Calculations on Si-site Ti at the (131) twin boundary in the C54 phase of TiSi₂ (substituting on the most open Si site, one antisite atom per 0.73 nm², with a the shortest axis and c the longest) with r2SCAN meta-GGA (remark: not checked against measurements) yield a segregation energy from a substitutional site in bulk TiSi2 (negative if bound) of -0.54 eV.